* Pd4BiAs3 (palladium bismuth arsenide) in #44: r2SCAN heat of formation -0.31 eV per atom
* Sc6ZnSb2 (scandium zinc antimonide) in #189: r2SCAN worst-axis ρ0λ 61.9 ×10⁻¹⁶ Ω m², current spin polarisation P 51 %
* HfTiIrPd in F-43m: r2SCAN mean Bader charge on hafnium atoms 1.72 e, mean Bader charge on titanium atoms 1.47 e, mean Bader charge on iridium atoms -2.09 e, mean Bader charge on palladium atoms -1.10 e
* Fe3CoGa intermetallic in #8: r2SCAN density of states at the Fermi level 0.44 per eV per atom
* BaAg2PbF8 (barium silver lead fluoride) in #82: r²SCAN shifted to the HSE06 gap zero-frequency electronic refractive index 1.75, high-frequency dielectric constant 3.07, RI at 589 nm 1.94, optical anisotropy Δn in the long-wavelength limit 0.045, birefringence value (Δn) at λ = 589 nm 0.055, energy at which direct absorption first reaches 1 per micrometre 2.09 eV
* Sc4TiIn5 in P4/mmm: r2SCAN Ti–In nearest-neighbor distance 3.03 Å, Sc–In nearest-neighbor distance 3.14 Å
* La3Ce2ThP6 (lanthanum cerium thorium phosphide) in #12: r²SCAN+rVV10 volume 26.5 Å3/atom
* Ti4CoRh3 intermetallic in #123: r2SCAN heat of formation -0.70 eV per atom
* K3InNp2O9 in P-3m1: HSE06 theoretical E_gap 3.32 eV
* AgHgSe in C2/m: HSE06 theoretical smallest valence-to-conduction band separation at the same k-point 1.69 eV, theoretical band gap in the presence of spin-orbit coupling 1.13 eV, theoretical direct band gap with SOC 1.66 eV
* Sr4CrTa3O12 (strontium chromium tantalum oxide) in #229: r²SCAN+U volume 12.8 Å3/atom
* HfTiAs (hafnium titanium arsenide) in #62: r2SCAN heat of formation -1.00 eV per atom
* Nb6SbTe in #200: r2SCAN dNN(Nb–Nb) 2.64 Å, Nb–Sb nearest-neighbor distance 2.95 Å, Nb–Te nearest-neighbor distance 2.95 Å
* AuCd-type PtNb: r2SCAN volume 16.3 Å3/atom
* ZnIn2Bi intermetallic in #123: r²SCAN+rVV10 unscreened intraband plasma energy 8.80 eV, smallest principal value of unscreened ħω_p 7.38 eV, lowest plasmon frequency 11.46 eV, localized surface plasmon resonance quality factor −ε1/ε2 at 633 nm 1.9, solar absorptance of an opaque sample 14 %, fraction of daylight transmitted by a 10-nm-thick film 12 %
* SrNiNpS3 (strontium nickel neptunium sulfide) in #63: r2SCAN occupied S 3p band center relative to the valence band maximum -4.02 eV